DFT results

NiCuAl2 (P4/mmm), +2% biaxial strain in the (001) plane
functional: DFT (PBEsol)
theoretical band gap: 0.00 eV

monoclinic ordered Sn0.5Si0.5O2 (C2, No. 5), uniaxially strained by +1.6% along [010]
functional: HSE06@PBE
theoretical band gap: 4.82 eV